Computed values

hexagonal C1 Hf5 Si3 [P6₃/mcm] | r²SCAN+rVV10 | formation energy: -0.9 eV/atom